Calculated properties

crystal & system & theory & mean bond length from Fe to the ligand's carboxyl O [Å] & mean bond length from Fe to water [Å] & number of hydrogen bonds donated to the outer waters & number of hydrogen bonds accepted from the outer waters \\
\hline
[Fe(C$_{2}$H$_{3}$O$_{2}$)$_{3}$(H$_{2}$O)$_{3}$]⁰(aq) & octahedral, sextet, ligand bound by 3 carboxyl O; ligand, in any protonation state: acetate & B3LYP-D4/C-PCM with 12 explicit outer waters & 2.024 & 2.054 & 3 & 6 \\